{"compound": "Li2SrSe2", "space_group": "P-3m1, no. 164", "method": "HSE06's gap, shifted by Allen-Heine-Cardona theory (r²SCAN) and a learned potential's expansion (of a structure that only it relaxed)", "Eg (300 K, r2SCAN phonons) [eV]": 3.57}